DFT results

TbYO2Te (P21/m) was studied in r²SCAN, where its me* at 13° from [10−1] equals 0.44 m_e, its electron effective mass along the b axis equals 0.92 m_e and its me* at 21° from [101] equals 0.94 m_e.

LiSrSbS3 (P21/c) was studied in r²SCAN, where its CB effective mass me* at 5° from the a* direction equals 0.21 m_e, its me* at 5° from c equals 0.85 m_e and its electron effective mass along the b axis equals 0.92 m_e.

Li1 O2 Tb1 (Pnma) was studied in r²SCAN, where its electron effective mass along the b axis equals 0.57 m_e, its me*[001] equals 1.3 m_e and its conduction-band effective mass along a equals 3.6 m_e.

Bi1 O24 P6 Ta3 (R3) was studied in r²SCAN, where its me* in the ab plane equals 5.8 m_e and its me*[001] equals 9.0 m_e.